first transition state for Ge–Si bond cleavage in Ge(SiH$_3$)(OH)F-SiH$_3$ (SiGe cluster model) by HF in water, 3 further explicit waters, etchant at 1 mol/L, associative path; at this point: Ge-F forms and H transfer | ωB97M-V/SMD//B3LYP-D4 | Ge(central)–Si(leaving) Wiberg index 0.94 | q$_{IAO}$(central Ge) 0.91 e | IAO charge on the leaving Si 0.44 e | Wiberg index for the partially formed Ge-F bond 0.19